- sinoite (Si2N2O), B_Si-P_Si, charge -1, spin 1/2, about C1 symmetry, nucleus: Si with 1 O at 1.63 Å and 3 N at 1.71 to 1.73 Å, 4.65 Å from the atom with the most spin: hybrid DFT (HSE06) (remark: this charge is never the stable one) spin density integrated over the atom's Voronoi cell 0.008 electrons, l = 0 projected spin population in the atom's PAW sphere 0.001 electrons, site-projected net spin of p character (PAW sphere) 0.003 electrons, integrated d spin density inside the atomic PAW sphere 0.001 electrons